## Al3O3N (space group R-3m), Cr-on-Al substitution, site 9d at 0.5 0 0.5, in the growth that favours it most
r2SCAN with HSE06 band edges results
remark: further charges may be stable
defect formation energy at mid-gap: 0.64 eV

## ZnSiAsP (space group I212121), Co on Zn's site, in the growth that favours it most
r2SCAN with HSE06 band edges results
remark: further charges may be stable
defect formation energy at mid-gap: 0.97 eV

## Sr2MgH6 (space group P-3m1), La-on-Sr substitution, in equilibrium with the phases into which the crystal would decompose
r2SCAN with HSE06 band edges results
remark: further charges may be stable
defect formation energy at mid-gap: -0.42 eV

## Sr4O(SeO3)Se2 (space group Pm), S on O's site, site 1b at 0.67 0.5 0.33, in the growth that favours it most
r2SCAN with HSE06 band edges results
defect formation energy at mid-gap: 3.34 eV

## PdSO4 (space group C2/c), Cu interstitial defect, in the growth that favours it most
r2SCAN with HSE06 band edges results
remark: further charges may be stable
defect formation energy at mid-gap: 1.79 eV

## alpha-Si3N4, Al interstitial defect, in the growth that favours it most
r2SCAN with HSE06 band edges results
defect formation energy at mid-gap: 5.25 eV

## MgS (space group R3m), P on S's site, site 3a at 0 0 0.31, in the growth that favours it most
r2SCAN with HSE06 band edges results
defect formation energy at mid-gap: 1.50 eV

## high-pressure clinoenstatite (MgSiO3) (space group C2/c), F-on-O substitution, site 8f at 0.12 0.27 0.13, in the growth that favours it most
r2SCAN with HSE06 band edges results
defect formation energy at mid-gap: 0.64 eV